- Ni4CuGa3 (space group Cmmm, no. 65): r²SCAN density 9.04 g/cm³, energy above competing phases 7 meV/atom, cohesive energy 4.20 eV/atom, states at Fermi level 0.51 per eV per atom
- SrPd2As2 (space group P4/nmm, no. 129): r²SCAN shear modulus 30 GPa, Young's modulus 82 GPa
- ScZrMnAl2Si (space group Cmc21): r²SCAN density 4.51 g/cm³, energy above competing phases 94 meV/atom, cohesive energy 4.69 eV/atom, states at Fermi level 0.49 per eV per atom
- Sr3Bi2Al2O3 (space group P3, no. 143): r2SCANh volume 27 Å³/atom